Task: estimate the r²SCAN result for orthorhombic Sn₂(PO₄)Cl (space group Ama2, No. 40).
Answer: magnetic moment 0.0 μB per atom

Q: What does r²SCAN give for monoclinic TlV₃O₈ (space group P2₁/m, No. 11)?
A: The formation energy is -2.4 eV per atom.

Q: What does r²SCAN give for hexagonal TiSe (space group P-6m2, No. 187)?
A: The magnetic moment is 0.0 μB per atom.

Q: What does r2SCAN+rVV10 give for hexagonal La₃AgSiS₇ (space group P6₃, No. 173)?
A: The formation energy is -1.9 eV per atom.

Q: What does r2SCAN+rVV10 give for trigonal BaCa₂Br₆ (space group P-31m, No. 162)?
A: The magnetic moment is 0.0 μB per atom.

Task: estimate the r²SCAN result for monoclinic Ni₃RuSi₄ (space group Pm, No. 6).
Answer: volume 12 Å³ per atom

Q: What does r²SCAN give for AgTa2Te4 (space group C2/m)?
A: The formation energy is -0.3 eV per atom.

Task: estimate the HSE06+D3 result for orthorhombic CdAlSbTe (space group Pmn2₁, No. 31).
Answer: theoretical band gap 2.1 eV